Task: estimate the r2SCAN+rVV10 shifted to the HSE06 gap result for C8H12NNaO10 in P-1, triclinic.
Answer: zero-frequency electronic refractive index 1.67, ε_∞ 2.80, refractive index at 589 nm 1.71, static electronic birefringence 0.242, Δn(589 nm) 0.275 and reciprocal dispersive power 21

Q: What does DFT (r2SCAN) give for intermetallic MgRhSn2 in Cmcm, orthorhombic?
A: The EFG tensor eigenvalue V_zz for Mg is -2.13 ×10²¹ V/m², the electric field gradient asymmetry η at the magnesium nucleus is 0.92, the Mg NQCC (absolute value) is 10.2 MHz, the highest zero-field quadrupole resonance frequency of the Mg nuclei is 2.74 MHz, the EFG tensor eigenvalue V_zz for Rh is -1.36 ×10²¹ V/m² and the electric field gradient asymmetry η at the rhodium nucleus is 0.56.

Task: estimate the r2SCAN+U result for nickel cobalt cyclotetraphosphate in C2/c, monoclinic.
Answer: O 2p orbital occupancy per atom 5.0 and centre of gravity of the occupied O 2p states with respect to the top of the valence band -3.85 eV

Q: What does DFT (r2SCAN) give for beryllium diphosphide in P2_1/c, monoclinic?
A: The mean net atomic charge of Be from Bader analysis is 1.59 e and the mean net atomic charge of P from Bader analysis is -0.80 e.